Simulation summary

MnGeBr$_4$ (space group C2/m) / r2SCANh / calculated bandgap 3.4 eV